First-principles data

HSE06+D3(BJ)-ATM gives CdZn3S2Se2 (#156) a theoretical bandgap of 1.75 eV.
GGA-PBE gives ZnCdC2O6 (#148) an enthalpy of formation of -1.41 eV per atom.
mBJ gives Cd2ZnTe3 (#8) (+0.5% [001] uniaxial strain) a theoretical direct gap E_g,dir of 1.702 eV.
MACE-MPA-0+D3(BJ) (machine-learned potential) gives HfSSe (#6) ((001)-plane biaxial strain: -0.5%) an elastic strain energy of 0.540 meV atom⁻¹ and an average in-plane normal stress (+ tensile, − compressive) of -0.778 GPa.
HSE predicts that In4GaAlAs6 (#156) ((0001)-plane biaxial strain: +1.6%) has a theoretical direct gap E_g,dir of 0.690 eV.
LDA predicts that YScTa2O8 (C2) (+4.5% shear strain between [100] and [010]) has an electron effective mass of 1.49 m₀.
PET-OMAD-S (machine-learned potential) gives PtPbSeTe (#123) a volume per atom of 23.9 Å³/atom.
GGA-PBE predicts that BiTaSe4 (#8) (in the unit cell of BiVSe4) has a mean nearest-neighbour distance of 2.628 Å and a ⟨d_NN⟩ (Ta site, 6-fold coordination) of 2.606 Å.